First-principles data

RPBE//rev-vdW-DF2 run on AlH(CH₃)₂ adsorbed on the F-precovered (9.8 nm⁻²), Al/Ir-terminated IrAl(110) surface, lateral cell area: 1.02 nm² (remark: the same calculation in rev-vdW-DF2 missed its lab check on clean surfaces; the surface itself rearranges; the layer rearranges into a higher form than its reference, and a lower one may exist; an adsorbed state may be short-lived; it may split as it lands; the layer has a lower arrangement that the search missed; the search may have missed a lower arrangement of the layer; may include a further rebuilding of the surface) finished: surface binding energy of the adsorbate, E_b (negative if bound) = -3.05 eV